Calculations on neutral Pb on the Te site (Pb_{Te}) in rhombohedral CdPbTe₂ (R3̄m, No. 166) (28-atom cell, μi = μi(pure element)) with r2SCAN meta-GGA yield an E_f of 1.87 eV.
With PET-OMat-S+D3(BJ) (machine-learned potential), we obtain for rhombohedral ordered Sn₀.₅Ge₀.₂₅Si₀.₂₅ (R3m, No. 160) a formation energy of 0.09 eV/atom.